Simulation summary

Formula & Space group & Theory & Result \\
\hline
Rb$_{2}$SrPbSb$_{2}$ & Ibam & r²SCAN+rVV10 & energy above hull 40 meV/atom; cohesive energy 2.71 eV/atom; density 4.64 g/cm³; formation energy with spin-orbit coupling -0.651 eV/atom \\
TiP$_{2}$O$_{6}$F$_{2}$ & P$\bar{3}$ & r²SCAN+rVV10 & elastic constant (C15) -3.9 GPa \\